{"compound": "amorphous HfO2 film on amorphous In2O3", "system": "O vacancy with added NH (charge +4; 1.3 Å into the amorphous In2O3 from the interface; nearest its centre are O at 0.9 Å, H at 1.4 Å and N at 1.4 Å) in a stack", "method": "PBEsol on HSE06 geometries", "remark": "atoms' shifts narrowly missed their lab check; one small model of the interface; includes a wider rearrangement of the stack; atoms move off their sites; the passivant doesn't stay bonded at the defect", "initial-state ΔBE(In 3d) due to the defect (single atom, lower ΔBE of 2 site types 3.6 Å from defect center) [eV]": 0.27, "defect-induced initial-state In 3d binding-energy shift for one atom 3.6 Å from the defect center (higher-valued of 2 site types at that distance) [eV]": 0.60, "initial-state shift in the 1s binding energy of one oxygen atom caused by the defect centered 3.9 Å away [eV]": -0.10, "initial-state shift in the 1s binding energy of one oxygen atom caused by the defect centered 4.1 Å away [eV]": 0.94}
{"compound": "bare AlN(10-10) surface", "system": "reaction NH3(g) → NH2* + H* (dissociative adsorption; NH2 goes to the Al atom and H to the N atom) at two bonded surface atoms (bare Al and bare N), 1.23 nm² supercell", "method": "r2SCAN+rVV10", "TS distance between the N and Al atoms that become bonded [Å]": 1.92, "TS distance between the H and N atoms that become bonded [Å]": 1.42, "transition-state interatomic distance of the N–H bond broken in the reaction [Å]": 1.27, "lower bound on the imaginary vibrational wavenumber of the transition state [1/cm]": 1312}
{"compound": "the reaction OH* → H* + O* on Mo/N-terminated β-Mo2N(001)", "method": "rev-vdW-DF2", "d(O–H) at the transition state for the bond being cleaved [Å]": 1.39, "abs(ν_imag) at the TS, rigid slab [1/cm]": 1271, "net charge on the adsorbate at the saddle point (Bader partitioning) [e]": -0.98, "ZPE correction to Ea,fwd [eV]": -0.21}
{"compound": "the gas-phase dissociative electron attachment e⁻ + ZrCp(NMe2)3 → Zr(NMe2)3 + Cp⁻", "method": "r2SCAN-D4//ωB97X-D3(BJ)", "remark": "not checked against measurements", "reaction threshold energy from thermochemistry at 0 K [eV]": 2.18}
{"compound": "SiO2/4H-SiC (polar faces)", "system": "added Si atom (bonded to 4 Si at 2.15 to 2.16 Å; 6.4 Å into the 4H-SiC from the interface at the Si face (0001) of 4H-SiC) at Si on C's site (charge 0; 6.4 Å into the 4H-SiC from the interface at the Si face (0001) of 4H-SiC) in a stack", "method": "HSE", "remark": "one small model of the interface", "IAO partial charge on Si in the ground state [e]": -0.25}
{"compound": "hydroxylated α-cristobalite SiO2(101) (single silanols, 4.9 OH/nm²)", "system": "band of the bend of OH bonded to Si (the lower in wavenumber of 2 such; one mode per cell) at the reacting site after the step O-HfCl3* + NH3 → O-HfCl2(NH2)* + HCl (earlier: HfCl4 binds at O-H and loses Cl as HCl), 1.6 nm² surface cell", "method": "r2SCAN+rVV10", "remark": "such values missed their lab check in r2SCAN+rVV10; the product may have lower forms; less sure, as it couples to atoms that were held", "harmonic frequency [1/cm]": 862, "harmonic band position after H → D exchange [1/cm]": 634}
{"compound": "Pt2In3", "space_group": "P-3m1, no. 164", "system": "DFT-r2SCAN optimised crystal structure", "method": "r2SCAN + Boltzmann transport with a constant mean free path", "remark": "this method missed its lab check", "295 K ordinary Hall coeff. (low field, B along a, − for electrons, + for holes) [×10⁻¹⁰ m³/C]": 4.58, "low-field ordinary Hall coefficient RH at 295 K for B ∥ c [×10⁻¹⁰ m³/C]": 4.92, "direction-averaged ordinary low-field Hall coefficient RH at 295 K (negative for electrons) [×10⁻¹⁰ m³/C]": 4.69}
{"compound": "sapphire (Al2O3)", "system": "Ni interstitial defect (Ni_i), q = +2, S = 2/2, n_def = 1×10²⁰ cm⁻³, without phonon–carrier scattering, orientational average", "method": "HSE06 (partly with r2SCAN force constants) + T-matrix and Boltzmann transport", "remark": "the same calculation in r2SCAN missed its lab check on dopants that give free carriers; the defect's scattering is probably a little low; leaves out scattering by the defect's spin or reorientation", "κph at 300 K for a 20 nm phonon-boundary scattering length [W/m·K]": 10.3, "κph at 300 K for a 100 nm phonon-boundary scattering length [W/m·K]": 16.3, "κph at 300 K for a 1000 nm phonon-boundary scattering length [W/m·K]": 24.1}
{"compound": "ZnEt2 adsorbed on fluorinated rutile TiO2(110), with 5.2 terminal F and 5.2 bridging F per nm²", "system": "adsorbed without dissociation, 0.87/nm²", "method": "RPBE-D3//r2SCAN+rVV10", "remark": "not checked against measurements; the program warned about an electronic state; the gap nearly closes, so it's sensitive to the cell and method; depends on the slab's thickness; the surface is metastable, as it has a lower form; at best metastable, as a reacted form is lower in r2SCAN+rVV10", "adsorption energy, defined as E(adsorbate/surface) − E(surface) − E(free adsorbate) [eV]": -1.02}
{"compound": "(001)-oriented polar orthorhombic ZrO2 (space group Pca2_1) between short-circuited nitrogen-terminated MoN(0001) electrodes", "system": "single-domain film of 8 cation layers, sharp interfaces, MoN (NiAs structure) strained to the film lattice, P relative to cubic fluorite", "method": "HSE06 band edges on the r2SCAN+rVV10 line-up", "remark": "this method missed its lab check; the electrode is strained by up to 7.6%; an electrode reconstructed", "Schottky barrier for electrons ΦBn (P away from the contact) [eV]": 2.09, "n-type SBH (polarization into the interface) [eV]": 3.59, "hole SBH at the interface on the tail side of the polarization vector [eV]": 3.47, "φBp at the interface where P points from the film into the electrode [eV]": 1.97}
{"compound": "the gas-phase dissociation VO(OH)2 → V(OH)2 + O", "method": "PBE0-D3(BJ)//ωB97X-D3(BJ)", "remark": "not checked against measurements", "bond dissociation energy D_0 [eV]": 5.73}
{"compound": "gas-phase dissociation chd → C6H7 (SMILES [CH]1C=CC=CC1) + H", "system": "parent molecule: 1,3-cyclohexadiene", "method": "PBE0-D3(BJ)//ωB97X-D3(BJ)", "remark": "not checked against measurements", "bond dissociation energy D_0 [eV]": 2.96}
{"compound": "pseudomorphic platinum on a bare TiC (100) surface", "system": "1 ML", "method": "r2SCAN+rVV10", "work function [eV]": 4.30, "d_min between first-ML atoms and substrate C [Å]": 1.96, "QTAIM (Bader) charge per atom of the first layer [e]": -0.33, "absolute value of the Hirshfeld-projected spin moment per atom, top layer [Bohr magnetons]": 0.00, "Ed − EF of the surface layer [eV]": -2.60}
{"compound": "gas-phase dissociative ionization e⁻ + ZnMe(OSiH3) → Zn(OSiH3)⁺ + CH3 + 2 e⁻", "method": "PBE0-D3(BJ)//ωB97X-D3(BJ)", "remark": "not checked against measurements", "reaction threshold energy from thermochemistry at 0 K [eV]": 11.95}
{"compound": "ferroelectric orthorhombic ZrO2", "system": "Re-for-Zr substitution (Re_Zr)", "method": "r²SCAN", "rhenium Bader net charge at a total defect charge of -3 [e]": 1.09}
{"compound": "gas-phase ligand exchange Ni(CH2CHCH2)Cp + AlH3 → NiH(CH2CHCH2) + AlH2Cp", "method": "ωB97X-D3(BJ)", "S(TS) − ΣS(isolated starting reactants) at 298 K and 1 bar for step 1 of 2 on the singlet path [J/(mol K)]": -156.4, "change in zero-point energy from the free reactants to the transition state of step 1 of 2 on the singlet surface [kJ/mol]": 6.6}
{"compound": "bare (-111) surface of monoclinic HfO2", "system": "Cl atom (bonded to Hf) of intact adsorbed HfCl4, 0.76 nm⁻² coverage", "method": "r2SCAN ΔSCF on r2SCAN+rVV10 geometries", "remark": "its lab check passed, but had no case like this; partly dissociated, with a bond stretched by over 18%", "BE(Cl 2p3/2) relative to E_vac of the surface prior to adsorption (single-line experimental calibration) [eV]": 203.80}
{"compound": "gas-phase reaction AlH2Me → AlH + CH4", "method": "PBE0-D3(BJ)", "remark": "not checked against measurements", "molar enthalpy of reaction, Δ_rH_m, at 298 K [kJ/mol]": 115.6, "ΔS of reaction at T = 298 K and p = 1 bar [J/(mol K)]": 111}
{"compound": "aqueous conversion of [NbO(C2H3O2)(OH)2(H2O)] (distorted octahedral, singlet, ligand bound by 2 carboxyl O) to [NbO(C2H3O2)(OH)2] (square pyramidal, singlet, ligand bound by 2 carboxyl O)", "system": "balanced by liquid water; ligand, in any protonation state: acetate", "method": "ωB97M-V/SMD//B3LYP-D4 with no outer waters", "remark": "not checked against measurements", "ΔG° at 25 °C [kJ/mol]": 12.6}
{"compound": "gaseous Hf(NEtMe)4", "system": "name: tetrakis(ethylmethylamido)hafnium (TEMAH)", "method": "ωB97M-V//ωB97X-D3(BJ)", "remark": "not checked against measurements; more diffuse functions might bind the anion more; the ion is at best metastable", "adiabatic electron affinity Eea [eV]": -0.73, "vertical detachment energy of the anion [eV]": 0.20}
{"compound": "AlHCl2 adsorbed on the Ir (111) facet", "method": "RPBE//rev-vdW-DF2", "remark": "the same calculation in rev-vdW-DF2 missed its lab check on binding energies; a bond is so stretched that an adsorbate may be little more than its pieces", "harmonic Gibbs free energy of adsorption at 10 Pa and 200 °C [eV]": -0.84, "harmonic Gibbs free energy of adsorption at 10 Pa and 300 °C [eV]": -0.59, "harmonic Gibbs free energy of adsorption at 10 Pa and 400 °C [eV]": -0.33}
{"compound": "an O vacancy with added F near the interface of Al2O3 on As-terminated In0.5Ga0.5As(001)", "system": "1.0 Å into the amorphous Al2O3 from interface 1, the upper As-terminated (001) face of In0.5Ga0.5As against Al2O3", "method": "HSE", "remark": "one site in one model; includes a wider rearrangement of the stack; not checked against measurements", "energy change upon passivation, with atoms supplied by or released as F2 molecules and the Fermi energy at the center of the In0.5Ga0.5As bandgap (negative when exothermic) [eV]": -3.96, "passivation reaction energy (negative if exothermic) from HF, releasing 1/2 H2 (Fermi level at mid-gap of In0.5Ga0.5As) [eV]": -1.06}
{"compound": "O at an interstitial site in amorphous In-Ga oxide (In:Ga = 1:1 at. ratio)", "system": "site geometry at q = 0: peroxide, O(1)–Ga 2.00 Å, O(1)–In 2.16 Å, O(2)–In 2.22, 2.34, 2.53 Å", "method": "HSE", "remark": "a learned potential made the glass; not checked against measurements, and a related check on crystals missed; a single hole may be bound too weakly; one site in one model", "Ec − ε(-1/0) [eV]": 0.48, "Ec − ε(-2/-1) [eV]": 1.34, "ε(-1/0) − Ev [eV]": 2.29, "ε(-2/-1) − Ev [eV]": 1.43}
{"compound": "amorphous In-Ga-Zn oxide (In:Ga:Zn = 1:1:4)", "system": "Ga atom (bonded to 4 O at 1.79 to 1.91 Å), defect-free, quenched sample 2", "method": "HSE06 on r2SCAN geometries", "remark": "such values missed their lab check; a learned potential made the glass", "⁷¹Ga C_Q [MHz]": -18.7}
{"compound": "diamond cubic Si", "space_group": "Fd-3m", "system": "Ga on Si's site next to interstitial C, net spin 0 μB at charge +1 and 1 μB at charge 0, in a metastable form at charge +1", "method": "r²SCAN", "remark": "one charge would lose its carrier to a band", "configuration-coordinate difference ΔQ between the q = +1 and q = 0 equilibrium geometries [amu^½ Å]": 0.69, "max. atomic displacement, +1/0 [Å]": 0.06}
{"compound": "SiH3N(CH3)2 adsorbate on the Si termination of hexagonal MoSi2(10-11)", "method": "r2SCAN+rVV10//rev-vdW-DF2", "remark": "the same calculation in rev-vdW-DF2 missed its lab check", "energy of adsorption (negative = exothermic) [eV]": -0.74, "formation energy ΔEf with respect to gaseous CH4, NH3, SiH4 and H2 [eV]": 1.11}
{"compound": "ZrO2 (polar orthorhombic, No. 29) doped with Gd on 3.12% of cation sites and F on 1.56% of anion sites", "system": "fully relaxed, one Zr31GdO63F special quasirandom structure (SQS), single-domain, x_1 along the long axis and x_3 along P, with P referenced to fluorite", "method": "r2SCAN+rVV10", "remark": "not checked against measurements", "C44 [GPa]": 86, "C55 [GPa]": 87, "C66 [GPa]": 122}
{"compound": "the gas-phase reaction Ru(dmpd)2 → Ru(dmpd) + dmpd", "system": "dmpd: 2,4-dimethylpentadienyl", "method": "a collision-limit estimate on ωB97M-V//PBE0-D3(BJ) with Lindemann falloff", "remark": "not checked against measurements; unsure, as CCSD(T) disagrees", "log10 of the upper limit to the rate constant in s⁻¹ at 300 °C in 100 Pa of N2": -19.0}
{"compound": "gas-phase abstraction Ru(PhEt)(chd) + CH3 → Ru(cyclo[C(CHCH3)CHCHCHCHCH])(chd) + CH4", "system": "PhEt: ethylbenzene, chd: 1,3-cyclohexadiene", "method": "ωB97M-V//ωB97X-D3(BJ)", "Eckart transmission coefficient for the highest-energy transition state at 100 °C": 9.1, "Eckart transmission coefficient for the highest-energy transition state at 200 °C": 3.6, "Eckart transmission coefficient for the highest-energy transition state at 300 °C": 2.4, "Eckart transmission coefficient for the highest-energy transition state at 400 °C": 1.8}
{"compound": "antipolar orthorhombic (Pbca) Hf0.5Zr0.5O2 with Cd on 3.12% of the cation sites and compensating vacancies on 1.56% of the O sites", "system": "stress-free, one quasi-random Zr16Hf15CdO63 cell", "method": "HSE06 on r2SCAN+rVV10 geometries", "remark": "not checked against measurements", "calculated band gap (counting any defect levels) [eV]": 4.92}
{"compound": "wurtzite GaN", "space_group": "P63mc, no. 186", "system": "Mo-for-Ga substitution (Mo_Ga)", "method": "r²SCAN", "minimum Mo–N interatomic distance in charge state +3 [Å]": 1.87, "Mo dopant offset from the lattice site at q = +3 [Å]": 0.03, "minimum Mo–N interatomic distance in charge state +2 [Å]": 1.93, "Mo dopant offset from the lattice site at q = +2 [Å]": 0.06, "minimum Mo–N interatomic distance in charge state +1 [Å]": 1.98, "Mo dopant offset from the lattice site at q = +1 [Å]": 0.08}
{"compound": "gas-phase reaction Hf(MeCp)2(CH3)2 + Si(NH2)4 → Hf(MeCp)2(CH3)(NH2) + Si(CH3)(NH2)3", "system": "second reactant: a molecular model of an amino group; surface modeled: silicon nitride", "method": "ωB97M-V//ωB97X-D3(BJ)", "remark": "another of the model's groups binds in the highest saddle, which may lie too low", "Eckart transmission coefficient for the highest-energy transition state at 100 °C": 1, "Eckart transmission coefficient for the highest-energy transition state at 200 °C": 1, "Eckart transmission coefficient for the highest-energy transition state at 300 °C": 1, "Eckart transmission coefficient for the highest-energy transition state at 400 °C": 1}